Computed values

The (010) surface of RuRh2Pt6 in C2/m (7.7 Å film) was studied in r²SCAN+SOC (remark: doubtful: it includes the strain energy of another functional's geometry), where its γ_surf equals 2.3 J m-2.
AgBiSTe (100) in No. 129 (7.0 Å thick film) was studied in r²SCAN+SOC, where its electron work function equals 5.0 eV.
Within DFT-HSE06, ordered Hf0.5Zr0.375Ti0.125 (110) in No. 31 (10.6 Å thick film) is found to have an average DOS within approximately ±0.2 eV of the Fermi level of 0.949 states/eV per atom.
Within PET-MAD-S 1.6 (machine-learned potential), Cs4H2FBr in No. 47 is found to have a bulk modulus K of 13 GPa.
monoclinic Ba2BiSbO6 (010) (6.0 Å thick film) was studied in DFT-HSE06, where its ⟨dNN⟩ equals 2.105 Å, its height difference between the highest and lowest nuclei in the film equals 4.765 Å and its shortest nearest-neighbor distance equals 1.889 Å.
A B-for-Si substitution (site 2 of 2) in ordered Ge0.8Si0.2 in No. 8 (on 1 of 6 sublattice sites) was studied in DFT-PBEsol (remark: doubtful), where its energy of substitution equals 0.8 eV.
Within DFT-r2SCAN, a Ta-for-Ti substitution (3-fold site) in WTiC2 in No. 157 (on 1 of 9 sublattice sites) is found to have an a of 5.200 Å, a unit-cell edge length c of 5.779 Å, a mean distance between the dopant and its 3 nearest neighbours of 2.124 Å and a volumetric strain based on volume per atom of 0.211 %.
Within DFT-PBEsol, PdNiF2 (11-20) in No. 166 (4.3 Å thick film) (remark: doubtful) is found to have an average DOS within approximately ±0.2 eV of the Fermi level of 0.884 states/eV per atom and a spin polarisation near the Fermi level of -83.18 %.
Within PET-OMAD-S (machine-learned potential), a Ge-for-P substitution (site 2 of 4) in ordered In0.125Al0.875P0.5As0.5 in No. 6 (on 1 of 16 sublattice sites) is found to have an energy of substitution of 1.9 eV.
LaPd8In2 in No. 2 was studied in N12, where its average DOS within approximately ±0.4 eV of the Fermi level equals 0.419 states/eV per atom.
A neutral Mo vacancy (site 1 of 3) in TiMo3Se5Te3 in P1 (24-atom cell) was studied in MS-PBEl, where its average DOS within approximately ±0.4 eV of the Fermi level equals 0.630 states/eV per atom.
Within DFT-PBEsol, a La-for-Sr substitution in strontium peroxide in No. 63 (on 1 of 12 sublattice sites) is found to have an energy of substitution of -1.6 eV.
Within r²SCAN+SOC, ScHfGe4 (010) in No. 38 (5.7 Å thick film) (remark: doubtful: the cells may differ in a second way, such as a distortion that only some of them made, so their differences needn't come from the stated change) is found to have an average DOS within approximately ±0.2 eV of the Fermi level of 0.686 states/eV per atom.
The (110) surface of Zr2CrZn in P4/mmm (6.9 Å film) was studied in DFT-HSE06, where its calculated band gap equals 0.0 eV.
Within DFT-HSE06, CaAlSi in I41md (remark: doubtful: it includes the strain energy of another functional's geometry) is found to have a heat of formation of -0.4 eV per atom.
CaSn2 in No. 166 was studied in DFT (LDA), where its average DOS within approximately ±0.4 eV of the Fermi level equals 0.222 states/eV per atom.
TiVRuSn in No. 216 was studied in DFT-HSE06 (remark: doubtful: it includes the strain energy of another functional's geometry), where its heat of formation equals -0.7 eV per atom.
In5N2As2Sb in Cm was studied in DFT-PBEsol, where its atomic volume equals 23 Å³/atom.
TiPtCuAl (110) in No. 216 (8.6 Å thick film) was studied in DFT-r2SCAN, where its average DOS within approximately ±0.2 eV of the Fermi level equals 0.527 states/eV per atom.
FeIrMnGa in F-43m was studied in DFT-PBEsol, where its average DOS within approximately ±0.4 eV of the Fermi level equals 0.911 states/eV per atom, its spin polarisation near the Fermi level equals -17.08 %, its largest single-site spin moment (m_max) equals 2.839 Bohr magnetons, its magnetocrystalline anisotropy per atom (positive favours an easy axis over an easy plane) equals 0.000 meV per atom, its MAE density (easy axis if positive) equals 0.000 MJ/m³ and its mL (most magnetic element) equals 0.050 Bohr magnetons.
Within DFT-r2SCAN, an Ir-for-Sr substitution (10-fold site) in palmierite-type strontium orthovanadate (on 1 of 6 sublattice sites) is found to have an energy of substitution of 10.6 eV.
The neutral Ar interstitial in KMg2Cd2As3 in No. 166 (vs. pure elements, 32 atoms/cell) was studied in DFT-HSE06 (remark: doubtful: it includes the strain energy of another functional's geometry), where its ΔEf equals 2.3 eV.
RhAl8 (101) in No. 139 (10.7 Å thick film) was studied in SevenNet-l3i5 (machine-learned potential), where its γ_surf equals 0.7 J m-2.
A nanosheet of SnPtSSe3 in No. 8 (1-layer-thick film) was studied in DFT (LDA) (remark: doubtful), where its ionization potential equals 5.8 eV.